Simulation summary

We ran GGA-PBE on Al7Ni3Li2 [P-3m1] and found that its cell volume per atom is 13 Å^3/atom.